* Ru in #194, interstitial-substitutional C-F pair, with F replacing Ru and displaced from the ideal lattice site,, 96-site supercell, C–F distance 2.36 Å, no shared host neighbors, C coordinated by 5 Ru and F by 3 Ru: r²SCAN change in the relaxation volume on pairing -1.6 Å³, largest displacement of a host atom 0.10 Å, Bader charge of C -0.70 e, shortest C-Ru distance 1.97 Å, Bader charge of F -0.67 e, shortest F-Ru distance 2.07 Å